Task: estimate the rev-vdW-DF2 result for MoReSe4 [Cm].
Answer: average Se-site bond length (3 nearest neighbors) 2.545 Å